* α-cristobalite SiO2(101) with 4.9 single silanols per nm², reaction Hf-O-H* + InMe3 → Hf-O-InMe2* + CH4 (next cycle's ligand exchange; following O-H* + HfCl4 → O-HfCl3* + HCl and then O-HfCl3* + H2O → O-HfCl2(OH)* + HCl and then O-HfCl2(OH)* + H2O → O-HfCl(OH)2* + HCl and then O-HfCl(OH)2* + H2O → O-Hf(OH)3* + HCl; the grafted Hf is bonded to one O and one OH of the surface), 1.63 nm² cell: r²SCAN+rVV10 d(H–C) at the TS (bond formed) 1.47 angstrom, d(In–O) at the TS (bond formed) 2.33 angstrom, TS bond length of the O–H bond that is cleaved 1.17 angstrom, TS bond length of the In–C bond that is cleaved 2.40 angstrom, lower bound on the imaginary vibrational wavenumber of the transition state 1096 1/cm